formula	system	functional	remark	energy of substitution [eV]
Cu3Au-type Pt3Sn	Re replacing Sn, substituted fraction x = 1/8	HSE06	doubtful: it includes the strain energy of another functional's geometry	2.87